Computed values

| compound | space group | functional | heat of formation [eV atom⁻¹] |
|---|---|---|---|
| Hf2LaKS6 | P4/mmm, No. 123 | PBE | -1.67 |